## Lu2AsTe (space group P63/mmc)
HSE12 results
calculated band gap Eg: 0.00 eV

## Na2AgPS4 (space group I-4)
HSE06 results
calculated band gap Eg: 2.88 eV

## Ni8B3C (space group P422), -1.2% biaxial strain in the (110) plane
HISS results
calculated band gap Eg: 0.00 eV

## Hf2Zr2C3O (space group R-3m), at 15 GPa
HSE06 results
calculated band gap Eg: 0.00 eV